Simulation summary

formula & symmetry & system & theory & lowest zone-center optical phonon frequency (negative if imaginary) [cm-1] \\
\hline
PbAt2 & P63mc & +2.4% uniaxial strain along [11-20] & r2SCAN+rVV10 & 13.26 \\